## hexagonal La₂O₃, Bi-for-La substitution, charge +1, spin 1/2, about C3v symmetry, nucleus: O with 5 La at 2.53 to 2.77 Å, 3.15 Å from the atom with the most spin, mean of 3 alike
HSE06 hybrid DFT results
remark: this charge is never the stable one
¹⁷O principal hyperfine coupling constant (smallest in magnitude): 0.20 MHz
intermediate-magnitude principal value of the ¹⁷O hyperfine tensor: 0.40 MHz
¹⁷O principal hyperfine coupling constant (largest in magnitude): -27.5 MHz
core spin-polarisation contribution to A_iso(¹⁷O): 8.02 MHz